First-principles data

At the GGA-PBEsol level, SrNiCu$_{2}$ (R-3m, #166) shows a compression modulus of 70 GPa.

According to HSE06, Nb$_{2}$TaRh (P4/mmm, #123) has a compression modulus of 219 GPa.

At the HSE06 level, Ti$_{4}$RuPd (P4/mmm, #123) shows a compression modulus of 170 GPa.

At the PET-OMAD-S (machine-learned potential) level, Nb$_{2}$MoRh (Fm-3m, #225) shows a compression modulus of 213 GPa.